Calculated properties

Task: estimate the B2GP-PLYP-D3(BJ)//ωB97X-D3(BJ) result for the gas-phase DEA channel PH₂(NiPr₂) + e⁻ → PH₂⁻ + NiPr₂ (remark: not checked against measurements).
Answer: 0 K thermochemical threshold energy 1.59 eV

Task: estimate the CCSD(T)//ωB97X-D3(BJ) result for NCO⁻ formation from gaseous B(NCO)₃ by electron-induced ion-pair dissociation, leaving B(NCO)₂⁺ (remark: not checked against measurements).
Answer: 0 K thermochemical threshold energy 8.75 eV

Q: What does CCSD(T)//ωB97X-D3(BJ) give for the gas-phase EI fragmentation TeH(NiPr₂) + e⁻ → [Te(NiPr₂)]⁺ + H + 2e⁻ (remark: not checked against measurements; a ground state's spin is unsure)?
A: The 0 K thermochemical threshold energy is 9.51 eV.

Task: estimate the CCSD(T)//ωB97X-D3(BJ) result for the gas-phase dissociative ionization e⁻ + AsCl2(OtBu) → AsCl2 + OtBu⁺ (rearranged) + 2 e⁻ (remark: not checked against measurements).
Answer: 0 K thermochemical threshold energy 9.17 eV

Task: estimate the ωB97M-V//ωB97X-D3(BJ) result for the gas-phase dissociative electron attachment e⁻ + MgCl(NEtMe) → MgCl⁻ + NEtMe (remark: not checked against measurements).
Answer: 0 K thermochemical threshold energy 1.34 eV

Task: estimate the PBE0-D3(BJ)//ωB97X-D3(BJ) result for the gas-phase dissociative electron attachment e⁻ + Mn(OH)(hfac) → Mn(OH)⁻ + hfac (hfac: hexafluoroacetylacetonato) (remark: not checked against measurements).
Answer: 0 K thermochemical threshold energy 3.79 eV

Task: estimate the r²SCAN-D4//ωB97X-D3(BJ) result for the gas-phase dissociative ionization e⁻ + Ga(NH2)(NHtBu)2 → Ga(NH2)(NHtBu)⁺ + NHtBu + 2 e⁻ (remark: not checked against measurements).
Answer: 0 K thermochemical threshold energy 9.50 eV

Q: What does PBE0-D3(BJ)//ωB97X-D3(BJ) give for the gas-phase dissociative ionization e⁻ + Ti(NHMe)(NMe2)3 → Ti(NMe2)3⁺ + NHMe + 2 e⁻ (remark: not checked against measurements)?
A: The 0 K thermochemical threshold energy is 9.05 eV.

Task: estimate the ωB97M-V//ωB97X-D3(BJ) result for gas-phase CF₃⁺ formation via e⁻ + Nb(CF₃)Cl₄ → NbCl₄ + CF₃⁺ + 2e⁻ (remark: not checked against measurements).
Answer: 0 K thermochemical threshold energy 10.32 eV

Q: What does CCSD(T)//ωB97X-D3(BJ) give for the gas-phase dissociative ionization e⁻ + V(NMe2)2 → V(NMe2) + NMe2⁺ (rearranged) + 2 e⁻ (remark: not checked against measurements)?
A: The 0 K thermochemical threshold energy is 9.24 eV.

Task: estimate the B2GP-PLYP-D3(BJ)//ωB97X-D3(BJ) result for the gas-phase dissociative ionization e⁻ + Sb(SiMe3)Cl2 → SbCl2 + SiMe3⁺ + 2 e⁻ (remark: not checked against measurements).
Answer: 0 K thermochemical threshold energy 8.75 eV

Q: What does B2GP-PLYP-D3(BJ)//ωB97X-D3(BJ) give for the gas-phase ion-pair formation e⁻ + Ga(OH)(Me-amd)2 → Ga(Me-amd)2⁺ + OH⁻ + e⁻ (Me-amd: N,N'-dimethylacetamidinato) (remark: not checked against measurements)?
A: The 0 K thermochemical threshold energy is 6.99 eV.